Computed values

H3InZn (Pm-3m, No. 221) was studied in PET-OMat-S (machine-learned potential) (remark: doubtful: the cell is unstable against strain in DFT), where its VRH shear modulus G equals 13.69 GPa, its VRH-averaged elastic modulus E equals 37.58 GPa, its elastic modulus C11 equals 57.86 GPa, its elastic modulus C12 equals 44.90 GPa and its elastic modulus C44 equals 22.47 GPa.
AgFeMnO4 (Pnma, No. 62) was studied in r2SCAN, where its largest atomic spin magnetic moment equals 3.880 Bohr magnetons.
Within PET-MAD-S 1.6 (machine-learned potential), cubic perovskite barium zirconium oxide (-1.2% uniaxial strain along [111]) is found to have an E_strained − E_unstrained of 1.514 meV/atom and a uniaxial tensile stress (negative in compression) of -2.711 GPa.
AlMnNiSn (F-43m, No. 216) was studied in PBE, where its V/N equals 15.7 Å³/atom.
Within PW91, GeSi2O6 (C2) (remark: doubtful) is found to have a hole effective mass (harmonic mean over directions) of 3.400 m0.
Within optB86b-vdW, TiMo2SiC4 (P3m1) (P3m1 order with 30% unlike pairs) (remark: doubtful: it includes the strain energy of another functional's geometry) is found to have a configurational energy relative to the ordered P3m1 structure containing 20% unlike pairs of 21.00 meV/atom.
AlN5Sc3Y (R3m, No. 160) was studied in PET-OMat-S (machine-learned potential), where its lowest Γ-point phonon frequency excluding acoustic modes (imaginary reported as negative) equals 107.8 cm-1.
BaSrPI (R3m) was studied in PET-OMAD-S (machine-learned potential), where its lowest Γ-point phonon frequency excluding acoustic modes (imaginary reported as negative) equals 55.94 cm-1.